Calculated properties

compound & space group & system & method & remark & result \\
\hline
a vacancy of Te beside a vacancy of Te across the layer in free-standing monolayer 2H-WTe2 & - & - & HSE06 & the defect holds the carrier little better than the perfect sheet does; such values missed their lab check & (-/2-) charge transition level above the VBM 1.80 eV; (-/2-) charge transition level below the CBM -0.28 eV; (-1/-2) charge transition level relative to the vacuum level -3.19 eV \\
WO$_{3}$ & P2$_{1}$/c & Si at an interstitial site (Si$_{i}$) & HSE06 + a hydrogenic model with r2SCAN's band mass & a lower state may be missing; the host's gap is unsure; this method missed its lab check & (4+/3+) charge transition level above the VBM 2.91 eV; (4+/3+) charge transition level below the CBM 0.20 eV; (3+/2+) charge transition level above the VBM 3.00 eV; (3+/2+) charge transition level below the CBM 0.11 eV; (2+/+) charge transition level above the VBM 3.06 eV; (2+/+) charge transition level below the CBM 0.05 eV \\
atomic Al incorporated interstitially in a-C:H ([H] = 36 at.%) & - & mean over cells' lowest sites & PBEsol on r2SCAN geometries & not checked against measurements; the glass is a bond-switching model; charge or spin leaves the guest in some cells; an electronic state is unsure & (+/0) charge transition level above the VBM 0.63 eV \\
4H-SiC & P63mc & As on Si's site next to a vacancy of C, on the hexagonal site of Si and the quasi-cubic site of C, net spin 1 μB at charge 0 and 0 μB at charge -1 & HSE06 & - & (0/-) charge transition level above the VBM 2.40 eV; (0/-) charge transition level below the CBM 0.74 eV \\
zinc-blende Si$_{0.5}$Ge$_{0.5}$ & - & C at an interstitial site (C$_{i}$), an ordered alloy, net spin 1 μB at charge +1 and 0 μB at charge 0 & r2SCAN & this method missed its lab check & (+/0) charge transition level above the VBM 0.11 eV; (+/0) charge transition level below the CBM 0.67 eV \\
F_Te in free-standing monolayer 2H-MoTe$_{2}$ & - & - & rev-vdW-DF2 & such values missed their lab check & (+/0) charge transition level above the VBM 0.59 eV; (+/0) charge transition level below the CBM 0.52 eV; (+1/0) charge transition level relative to the vacuum level -4.49 eV \\
α-Al2O3 & R-3c & Ta on Al's site & DD-RSH-CAM & spin-orbit coupling matters here, and is left out; less sure for a partly filled d or f shell; the host's gap may be too wide & (2+/+) charge transition level above the VBM 5.55 eV; (2+/+) charge transition level below the CBM 4.43 eV; (+/0) charge transition level above the VBM 6.67 eV; (+/0) charge transition level below the CBM 3.31 eV; (0/-) charge transition level above the VBM 8.00 eV; (0/-) charge transition level below the CBM 1.98 eV \\
rhombohedral TiBaO$_{3}$ & R3m & Cr at an interstitial site (Cr$_{i}$) & DD-RSH-CAM & a lower state may be missing; less sure for a partly filled d or f shell; this method missed its lab check & (3+/2+) charge transition level above the VBM 2.07 eV; (3+/2+) charge transition level below the CBM 3.24 eV \\
ZnInGaO4 & R3m & Ir on In's site & r2SCAN with HSE06 band edges & spin-orbit coupling matters here, and is left out; less sure for a partly filled d or f shell; the carriers may be the host's own; a charge may not be stable; the host's gap may be too narrow & (3+/2+) charge transition level above the VBM 0.34 eV; (3+/2+) charge transition level below the CBM 2.69 eV \\
ZnTe & - & substitutional Ni impurity at the Zn site (Ni$_{Zn}$) & r2SCAN+rVV10 with HSE06 band edges & spin-orbit coupling matters here, and is left out; less sure for a partly filled d or f shell; this method missed its lab check & (0/-) charge transition level above the VBM 1.14 eV; (0/-) charge transition level below the CBM 1.18 eV \\
cubic Sc$_{2}$O$_{3}$ & - & substitutional W impurity at the Sc site (W$_{Sc}$), on the 8a site with 6 O neighbours at a mean 2.12 Å & HSE06 & spin-orbit coupling matters here, and is left out; less sure for a partly filled d or f shell; the host's gap may be too narrow & (3+/2+) charge transition level above the VBM 2.70 eV; (3+/2+) charge transition level below the CBM 3.02 eV; (2+/+) charge transition level above the VBM 3.45 eV; (2+/+) charge transition level below the CBM 2.26 eV; (+/0) charge transition level above the VBM 4.03 eV; (+/0) charge transition level below the CBM 1.68 eV \\
Zn2SnO4 & P4122 & Hf on Zn's site, on the 4a site with 6 O neighbours at a mean 2.13 Å & DD-RSH-CAM + a hydrogenic model with r2SCAN's band mass & spin-orbit coupling matters here, and is left out; less sure for a partly filled d or f shell; the host's gap may be too wide & (2+/+) charge transition level above the VBM 4.67 eV; (2+/+) charge transition level below the CBM 0.11 eV; (+/0) charge transition level above the VBM 4.75 eV; (+/0) charge transition level below the CBM 0.03 eV \\